First-principles data

- H-covered GaP(001)-2×2, neutral Si atom on Ga's site, one H on each dimer, 1.18 nm² cell: HSE06-D3(BJ)//r2SCAN+rVV10 (remark: r2SCAN+rVV10 missed its lab check; its electronic state is in doubt) segregation energy from the tenth atomic layer to the second atomic layer (negative if favourable) -0.26 eV, segregation energy from the tenth atomic layer to the fourth atomic layer (negative if favourable) -0.39 eV, segregation energy from the tenth atomic layer to the sixth atomic layer (negative if favourable) -0.04 eV, segregation energy from the tenth atomic layer to the eighth atomic layer (negative if favourable) -0.08 eV
- H-terminated InP(001)-(2×2), neutral Al atom on In's site, one H on each dimer, 1.39 nm² cell: rev-vdW-DF2//r2SCAN+rVV10 (remark: r2SCAN+rVV10 missed its lab check) segregation energy from the tenth atomic layer to the second atomic layer (negative if favourable) 0.13 eV, segregation energy from the tenth atomic layer to the fourth atomic layer (negative if favourable) -0.19 eV, segregation energy from the tenth atomic layer to the sixth atomic layer (negative if favourable) 0.00 eV, segregation energy from the tenth atomic layer to the eighth atomic layer (negative if favourable) -0.05 eV
- H-terminated GaP(001)-(2×2), neutral Zn atom on Ga's site, one H on each dimer, 1.18 nm² cell: r2SCAN+rVV10 (remark: this method missed its lab check) segregation energy from the tenth atomic layer to the second atomic layer (negative if favourable) -0.16 eV, segregation energy from the tenth atomic layer to the fourth atomic layer (negative if favourable) -0.16 eV, segregation energy from the tenth atomic layer to the sixth atomic layer (negative if favourable) 0.03 eV, segregation energy from the tenth atomic layer to the eighth atomic layer (negative if favourable) -0.01 eV